DFT results

zincblende GaAs, Ga–H defect pair (Ga<sub>As</sub>–H<sub>i</sub>), charge 0, spin 1/2, about Cs symmetry, nucleus: As with 4 Ga at 2.44 to 2.46 Å, 4.11 Å from the atom with the most spin, mean of 2 alike / PBEsol on HSE06 geometries / quadrupole coupling eQVzz/h of ⁷⁵As 11.3 MHz / net spin on the atom (in its Voronoi cell) 0.037 electrons